{"compound": "bare β-Si3N4(0001)", "system": "surface Si atom (bonded to 3 N, and to O of the adsorbate; 0.2 Å below the adsorbate-free surface's top heavy atom) beside reacted O3 (split into O (on Si) and O2 (on N and Si)), coverage 0.67 per nm²", "method": "r2SCAN+rVV10", "remark": "the surface is metastable, as it has a lower form; other products may be lower", "d_min(Si–N) [Å]": 1.62, "max. Si-N bond distance [Å]": 1.83, "bond length between surface Si and adsorbate O [Å]": 1.67}